* ruthenium (Ru) (P63/mmc, no. 194), Y replacing Ru at the I1 fault, (0001) plane,: RPBE on r²SCAN geometries (remark: not checked against measurements; the reference site may not be converged) segregation energy (on the site nearest the fault plane, negative if bound) -0.611 eV
* TiCp(NH) adsorbed on N/Ti-terminated TiN(100): r²SCAN+rVV10//rev-vdW-DF2 (remark: the same calculation in rev-vdW-DF2 missed its lab check) formation energy (against Ti(s), CH4(g), NH3(g) and H2(g)) 3.91 eV
* Ga- and F-doped o-ZrO2 (Pca2₁), Ga on 3.12% of cation sites and F on 1.56% of anion sites, zero external stress, random alloy modelled by one Zr31GaO63F SQS: LDA mean static permittivity (at fixed strain) 24.8, static permittivity along the long axis a (at fixed strain) 21.5, static permittivity along b (at fixed strain) 26.5, static permittivity along the polar axis c (at fixed strain) 26.3
* beta-silicon nitride, N-on-Si antisite (NSi), N↑ − N↓ equivalent to 1 μB at q = 0 and 0 μB at q = -1, higher-lying local minimum at q = 0: HISS (remark: such values missed their lab check) relaxation energy (charge 0, from the geometry of charge -1) 0.97 eV, Huang Rhys factor (charge 0, from the geometry of charge -1) 11, effective phonon energy (charge 0, along the 0/-1 configuration coordinate) 78 meV, relaxation energy (charge -1, from the geometry of charge 0) 1.02 eV, Huang Rhys factor (charge -1, from the geometry of charge 0) 11, effective phonon energy (charge -1, along the 0/-1 configuration coordinate) 87 meV
* the reaction Si2H6* + F* → SiH3SiH2* + HF* on Mo(110) precovered with 7.1 F per nm², 1.12 nm² cell: harmonic transition-state theory on RPBE//rev-vdW-DF2 (remark: the layer rearranges into a higher form than its reference, and a lower one may exist; an adsorbate has partly split; an adsorbed state may be short-lived; it may split as it lands) log10 of the forward rate constant in s⁻¹ (200 °C, per site at unit coverages) -1.9, log10 of the forward rate constant in s⁻¹ (300 °C, per site at unit coverages) 0.9, log10 of the forward rate constant in s⁻¹ (400 °C, per site at unit coverages) 2.9
* Σ51 [1-10](551) symmetric tilt boundary in a bicrystal of fcc gold: r²SCAN (remark: a lower structure may exist) radius of the largest interstitial hole, to the nearest nucleus 2.26 Å
* H:Si0.5Ge0.5(100)-(2×1) with both atoms of every dimer singly H-terminated, O atom (in C5H3F6O2; bonded to C, and to Si of the surface; accepting an H bond from O) of reacted hexafluoroacetylacetone (enol) (turned into C5H3F6O2 (with H from the slab, on Si)), coverage 0.82 × 10¹⁴ cm⁻²: r²SCAN+rVV10 (remark: one random arrangement of the alloy; other products may be lower) bond length O-C 1.42 Å, bond length O-Si (to the surface) 1.68 Å, hydrogen-bond length from H to its acceptor (accepted from O) 1.83 Å, height above the adsorbate-free surface's top heavy atom 1.5 Å
* fcc Cu(111) / Al-terminated Cmmm Al2Ti(001) junction, bottom layer named first, 18:4 surface-cell coincidence, residual strain ≤ 2.5%, close-packed rows at 2° to those of the preceding crystal: LAK + Landauer transport (remark: the same calculation in r2SCAN missed its lab check on sharp joins of pure metals; an idealized interface) specific resistance 4.42 fΩ m², mean electron reflection probability (incident from the lower Cu) 85.9 %, mean electron reflection probability (incident from the upper Al2Ti) 53.3 %, Landauer conductance per area 0.1577 ×10¹⁵ S/m²
* adsorbed ClF3 on a dried amorphous SiO2 surface having strained, exposed Si atoms and 1.4 free OH groups per nm², coverage 0.69 per nm², reacted: split into OFCl (with O from the surface, unbound) and 2 × F (on Si), 2 Cl-F bonds opened: rev-vdW-DF2//r²SCAN+rVV10 (remark: the same calculation in r2SCAN+rVV10 missed its lab check; one small patch, and a learned potential made the glass; the surface is metastable, as it has a lower form; other products may be lower) reactive adsorption energy from the gas (negative if exothermic) -4.18 eV
* C(ads) on CoSi2(111) (Si termination, CO precoverage 3.6 nm⁻²), in-plane cell area 1.12 nm²: RPBE//rev-vdW-DF2 (remark: the same calculation in rev-vdW-DF2 missed its lab check on clean surfaces; the surface itself rearranges) change in adsorption energy from the clean surface (positive if weaker) 0.66 eV
* Nb-substituted 2H-WSe2 (P63/mmc, 2% of W replaced, N_Nb = 3.2×10²⁰ cm⁻³), bulk layered compound, periodic impurities in the neutral charge state, lattice vectors from r2SCAN+rVV10 before doping, SOC off: LAK on r²SCAN+rVV10 geometries (remark: the same calculation in HSE06 missed its lab check) optical effective mass along c (undoped host with as many holes in rigid bands) 0.886 m_e, optical effective mass perpendicular to c (undoped host with as many holes in rigid bands) 0.801 m_e
* amorphous oxide with a metal composition of In:Ga:Zn = 2:1:3, Zn atom (bonded to 5 O; to 4 O without the defect; 2.40 Å from the defect) at interstitial H (charge -1; as a hydroxyl; nearest metals Zn at 2.3 Å, Zn at 2.4 Å, Zn at 2.5 Å, In at 2.5 Å and Zn at 2.7 Å): HSE06 on r²SCAN geometries (remark: such values missed their lab check; a learned potential made the glass; it may ionize in a larger cell; metals trap two of the electrons, and in HSE06 such forms are almost never as stable as charge +1; includes a lasting rearrangement of the glass; the sign means little, as η is near 1) quadrupole coupling C_Q of ⁶⁷Zn -17.1 MHz